DFT results

crystal  symmetry  method  density of states within about 0.2 eV of the Fermi energy [states/eV per atom]
Cd3SeTe2  Immm  MVS  0.074